compound; space group; system; theory; remark; result
reaction TaBr5* → TaBr4* + Br* on Si-terminated TaSi2(10-12) precovered with 6.5 Br per nm²; -; slab cell with a surface area of 1.53 nm²; harmonic transition-state theory on optB88-vdW//rev-vdW-DF2; "the same calculation in rev-vdW-DF2 missed its lab check on clean surfaces' barriers; only an estimate, as no saddle converged; may be too fast, as any rise to the separated fragments isn't counted"; "log10 of the forward rate constant in s⁻¹ (200 °C) -2.7; log10 of the forward rate constant in s⁻¹ (300 °C) 0.0; log10 of the forward rate constant in s⁻¹ (400 °C) 1.9; log10 of the reaction probability per collision from the gas (300 °C, if the layer doesn't block it) -12.0"
Ru; P63/mmc; cleavage through a sheet of Ge on Ru sites in the (0001) plane, 3.95 Ge per nm² or 1 per 4 primitive cells of the plane, neutral cell, cut between atomic planes 2.13 Å apart, with Ge on the relaxed surface after cleaving; r²SCAN; r2SCAN probably overstates the clean faces' magnetism; "Bader charge of Ge 0.10 e; shortest Ge-Ru distance 2.711 Å; height of Ge above the outermost host atom 0.19 Å"
HZO; Pc; O_i, polar orthorhombic phase, Hf and Zr in alternate (001) planes, charge -2, C1 symmetry, atom: the defect's O, with 3 Zr, 1 Hf and 5 O as neighbours; r²SCAN; -; "on-site force constant (stiffest axis, with all other atoms held) 23.8 eV/Å²; on-site force constant (middle axis, with all other atoms held) 19.0 eV/Å²; on-site force constant (softest axis, with all other atoms held) 10.3 eV/Å²"
reaction AlH3(N(CH3)3)* → AlH2(N(CH3)3)* + H* on Mo(110) precovered with 2.9 (CH3)3CN per nm²; -; slab cell with a surface area of 1.75 nm²; harmonic transition-state theory on optB88-vdW//rev-vdW-DF2; "the same calculation in rev-vdW-DF2 missed its lab check on clean surfaces' barriers; it may split as it lands; may be too fast, as any rise to the separated fragments isn't counted"; "log10 of the forward rate constant in s⁻¹ (200 °C) 11.7; log10 of the forward rate constant in s⁻¹ (300 °C) 12.0; log10 of the forward rate constant in s⁻¹ (400 °C) 12.2"
polar Pca21 ZrO2 containing 12.5 Al atoms per 100 cation sites and 3.12 compensating vacancies per 100 O sites (dopants successively filling adjacent cation sheets normal to [001]); -; relaxed lattice, Zr28Al4O62 simulation cell; HSE06; "not checked against measurements; the polar phase is strongly distorted"; "lattice constant a 5.264 Å; lattice constant b 5.029 Å; lattice constant c 5.047 Å"
adsorbate-free rutile GeO2(110); -; etch step PF3(g) → F (on 1 Ge) + PF2 (on 1 O) (PF3 breaking its P-F bond), A_cell = 1.07 nm²; transition-state theory on rev-vdW-DF2//r²SCAN+rVV10; "not checked against measurements; sensitive to the slab's thickness"; "log10 of the rate of crossing the barrier in s⁻¹ (from the gas at 1 Torr, per free site, 25 °C) -0.9; log10 of the rate of crossing the barrier in s⁻¹ (from the gas at 1 Torr, per free site, 250 °C) -0.2; log10 of the rate of crossing the barrier in s⁻¹ (from the gas at 1 Torr, per free site, 600 °C) 0.4; log10 of the rate constant of crossing the barrier in s⁻¹ (from the adsorbed state, 25 °C) 3.0; log10 of the rate constant of crossing the barrier in s⁻¹ (from the adsorbed state, 250 °C) 7.0; log10 of the rate constant of crossing the barrier in s⁻¹ (from the adsorbed state, 600 °C) 9.1"
the reaction cyclo[CH(O)CHCH2CH2CHCH]* → cyclo[CH(O)CHCHCH2CHCH]* + H* on Ir(100); -; -; rev-vdW-DF2; this method missed its lab check; activation barrier from the adsorbed reactant 0.38 eV
gas-phase silylation reaction WO2Cl2 + SiHCl3 → WO2(SiCl3)Cl + HCl; -; -; ωB97X-D3(BJ); -; "reaction entropy at 298 K and 1 bar -9.2 J/(mol K); zero-point contribution to the reaction enthalpy -7.2 kJ/mol"
the gas-phase protolysis SiH2(CH3)2 + H2 → SiH3CH3 + CH4; -; -; CCSD(T)//ωB97X-D3(BJ); the same calculation in ωB97M-V missed its lab check on activation energies; activation enthalpy at 298 K (from separated reactants, singlet path) 306.9 kJ/mol
clean Cu(100); -; "surface Cu atom (bonded to 8 Cu, and to O of the adsorbate; 0.1 Å above the adsorbate-free surface's top heavy atom) beside intact adsorbed acetic acid, coverage 0.99 × 10¹⁴ cm⁻²"; r²SCAN+rVV10; -; "shortest bond length Cu-Cu 2.53 Å; longest bond length Cu-Cu 2.57 Å; bond length Cu-O (to the adsorbate) 2.06 Å"
Si–Si bond rupture in aqueous medium with OH⁻ as the etching species (silicon represented by the cluster SiF3–SiH2SiH3); -; with 3 extra explicit water molecules and 1 M etchant, via an associative route; PBE0-D3(BJ)/SMD//B3LYP-D4; this method missed its lab check; Gibbs energy of the product complex relative to the separated reactants (25 °C) -150.3 kJ/mol
zinc-blende SiGe; -; V_Ge–H_i complex, chemically ordered alloy, total spin moment of 1 μ_B in the 0 charge state and 0 μ_B in the -1 charge state; HISS; "the same atoms are lower as another defect; the spin is unsure; this method missed its lab check"; "transition level above valence band (0/-1) 0.81 eV; transition level below conduction band (0/-1) 0.55 eV"
reconstructed bare monoclinic HfO2(001) with O then replaced by 2 F at 5.7 per nm²; -; recoil ejection of HfF4 from the surface, HfF4 incl. shared ligands, outward surface-normal kick, 3 Hf-O, 3 F-Hf surface bonds, Hf 1.69 Å below the top atom, 1.06 nm² cell, 0 K; RPBE on r²SCAN geometries; not checked against measurements; frozen-atom removal energy (to take neutral HfF4 far away with every atom frozen) 7.81 eV
an O vacancy near the interface of GeO2 on Ge(001); -; 5.1 Å into the amorphous GeO2 from interface 2, total charge 0, reaction: Ge-Ge + a free H atom → Ge• + H-Ge, or a bridge of H; r²SCAN; "one path at one site in one model; may include a change elsewhere in the stack; not checked against measurements"; energy of the final state relative to the neutral site alone and a free H atom -2.32 eV
vanadium trialuminide; I4/mmm; chemical (antisite) disorder, D022 structure, Bragg-Williams order parameter 0.75 (1 = perfect order, 0 = random), initialized ferromagnetically; PBEsol; -; "shortest distance from V to the nearest V 2.44 Å; shortest distance from V to the nearest Al 2.57 Å; shortest distance from Al to the nearest Al 2.59 Å"
interstitial H near the interface of Al2O3 on cation-terminated In0.5Ga0.5As(001); -; 7.3 Å into the In0.5Ga0.5As from interface 1, the upper cation-terminated (001) face of In0.5Ga0.5As against Al2O3, bonded to 1 As at charge +1, bonded to 1 Ga at charge -1; HISS; "one site in one model; shallow levels aren't counted"; stable charge across the gap of In0.5Ga0.5As 1 e
interstitial oxygen in amorphous indium gallium zinc oxide (In:Ga:Zn = 4:1:1); -; site whose q = 0 relaxed structure is a peroxide, In–O distances 2.15 and 2.37 Å to one O and 2.15, 2.28 and 2.38 Å to its partner; HISS; "a learned potential made the glass; not checked against measurements, and a related check on crystals missed; a single hole may be bound too weakly; one site in one model; includes a lasting rearrangement of the glass"; "transition level below conduction band (0/-1) 0.92 eV; transition level below conduction band (-1/-2) 1.55 eV; transition level above valence band (0/-1) 2.17 eV; transition level above valence band (-1/-2) 1.55 eV"
the reaction Ni(PF3)2* → Ni(PF3)* + PF3* on Ni-terminated δ-Ni2Si(100) (axes b < a < c); -; -; harmonic transition-state theory on r²SCAN+rVV10//rev-vdW-DF2; "the same calculation in rev-vdW-DF2 missed its lab check on barriers; no saddle, as the path falls straight to the products"; "log10 of the forward rate constant in s⁻¹ (200 °C) 13.0; log10 of the forward rate constant in s⁻¹ (300 °C) 13.0; log10 of the forward rate constant in s⁻¹ (400 °C) 12.8; log10 of the backward rate constant in s⁻¹ (300 °C, per site at unit coverages) 5.7"
gadolinium-doped ZrO2 in the polar Pca2_1 phase, Gd on 12.5% of cation sites with compensating V_O on 3.12% of O sites; -; polar-phase (111) in-plane lattice, ε∥ = 0%, this phase in its lowest-energy epitaxial orientation, single quasirandom Zr28Gd4O62 supercell; HSE06 on r²SCAN+rVV10 geometries; "not checked against measurements; a more distorted form of the stress-free polar phase is lower"; energy relative to the polar Pca21 film 0.0 meV per formula unit
bare InAs(110) surface; -; neutral Sn atom on In's site, in-plane supercell area 1.57 nm²; RPBE//r²SCAN+rVV10; "r2SCAN+rVV10 missed its lab check; may include the trapping of the dopant's carrier"; "segregation energy from the sixth atomic layer to the top atomic layer (negative if favourable) -0.37 eV; segregation energy from the sixth atomic layer to the second atomic layer (negative if favourable) 0.01 eV; segregation energy from the sixth atomic layer to the third atomic layer (negative if favourable) -0.05 eV; segregation energy from the sixth atomic layer to the fourth atomic layer (negative if favourable) -0.01 eV"
amorphous Ga-Zn oxide (Ga:Zn = 1:2); -; Ga atom (bonded to 4 O at 1.81 to 1.98 Å), defect-free, quenched sample 7; r²SCAN; "such values missed their lab check; a learned potential made the glass"; "quadrupole coupling C_Q of ⁷¹Ga 23.2 MHz; field-gradient asymmetry η 0.48"
amorphous InGaZnO_x (In/Ga/Zn molar ratio 2/3/1); -; "Ga atom (bonded to 4 O; 3.07 Å from the defect) at interstitial H (charge +1; as a hydroxyl; nearest metals Zn at 2.5 Å, In at 2.7 Å, Zn at 2.7 Å, In at 2.8 Å and Ga at 3.1 Å)"; LAK on r²SCAN geometries; "such values missed their lab check; a learned potential made the glass; includes a lasting rearrangement of the glass"; quadrupole coupling C_Q of ⁷¹Ga -9.7 MHz
RuTi; Pm-3m; Zn diffusion via vacancies, Ti-site substitutional–vacancy pair, vacancy also on the Ti site; RPBE on r²SCAN geometries; "not checked against measurements; may not be converged with the cell's size"; solute-vacancy binding energy (positive if they attract) -0.28 eV
Si(001)-(2×1) surface terminated with hydrogen except at the reaction site; -; band of the bend of SiH bonded to three Si (2 modes per cell) at the reacting site after the step H2O(g) → OH* + H* (at the two atoms of one dimer (bare Si and bare Ge)), 2.4 nm² per periodic cell; PBEsol; "not checked against measurements; the product may have lower forms"; infrared intensity (per cell, field normal to the surface) 0.0 km/mol
outward migration of boron at the Ni/Si-terminated (010) surface of NiSi; -; b < a < c setting, 1.7 B/nm², from the most stable site 2.15–4.3 Å deep to the most stable site within 2.15 Å of the surface; RPBE on rescaled rev-vdW-DF2 geometries; "not checked against measurements; the saddle leads to a state with a displaced host atom; not the effective barrier, as the route passes a lower minimum that would trap the atom"; energy of the saddle point relative to the starting site (without zero-point energy) 0.23 eV
amorphous In-Ga oxide (In:Ga = 2:1); -; "O atom (bonded to 3 In and 1 Ga; 3.84 Å from the defect) at an O vacancy (charge +2; the missing O was bonded to 3 In; nearest metals In at 2.2 Å, In at 2.3 Å, In at 2.5 Å, In at 3.4 Å and In at 3.4 Å)"; r²SCAN; "such values missed their lab check; a learned potential made the glass"; "quadrupole coupling C_Q of ¹⁷O -2.57 MHz; field-gradient asymmetry η 0.35"
polar Pca2_1 ZrO2(001) slab between two RhAl(110) electrodes held at the same potential; -; 8 cation planes thick, CsCl-type RhAl strained to fit the film, abrupt single-domain model, polarization counted from cubic fluorite, polarized from bottom to top, with one O moved from the film's outermost layer into the electrode at the top interface, one per 80 Å², neutral cell, planes counted from the interface that the polarization points away from; r²SCAN+rVV10; "not checked against measurements; an electrode reconstructed; the defect may be spread over several sites"; "defect-induced band shift relative to the Fermi level in cation plane 7 -0.10 eV; defect-induced band shift relative to the Fermi level in cation plane 8 -0.01 eV"
rutile titanium dioxide; -; Ag_Ti, charge 0, spin 1/2, about D2h symmetry, nucleus: Ti with 6 O at 1.90 to 2.01 Å, 3.6 Å from the atom with the most spin, mean of 4 alike; PBEsol on HSE06 geometries; "not checked against measurements; this charge is never the stable one"; quadrupole coupling eQVzz/h of ⁴⁷Ti -22.9 MHz
HCHO(ads) → HCO(ads) + H(ads) on HfSi(210) (Si termination, b < c < a setting); -; -; r²SCAN+rVV10//rev-vdW-DF2; not checked against measurements; reaction energy (each species adsorbed separately) 0.25 eV
zinc-blende GaP; F-43m; O on P's site next to Si on Ga's site, charge -1, spin 1/2, about C1 symmetry, nucleus: Ga with 4 P at 2.37 to 2.39 Å, 4.25 Å from the atom with the most spin; HSE06; "this charge is never the stable one; the isotropic part lacks core polarization"; "isotropic ⁶⁹Ga hyperfine coupling a 195 MHz; axial ⁶⁹Ga hyperfine coupling b (A∥ = a + 2b) 4.96 MHz"
wurtzite zinc oxide; -; Pt_Zn, neutral defect with 2 unpaired electrons, Pt moved off its site, 1 × 10²⁰ defects per cm³; PBEsol (partly with r²SCAN force constants) + T-matrix and Boltzmann transport; "the same calculation in r2SCAN missed its lab check; leaves out scattering by the defect's spin or reorientation; sensitive to a small gap between the defect's levels"; "mean phonon-defect scattering rate (1.5 THz) 22 ns⁻¹; mean phonon-defect scattering rate (2 THz) 56 ns⁻¹; mean phonon-defect scattering rate (3 THz) 57 ns⁻¹; mean phonon-defect scattering rate (4 THz) 50 ns⁻¹"
tetragonal PbTiO3; P4mm; Rh on Pb's site, with the pure elements as reservoirs; rev-vdW-DF2 with HSE06 band edges; not checked against measurements; "formation energy with Fermi level in mid gap 2.58 eV; most stable charge with Fermi level in mid gap -1 e"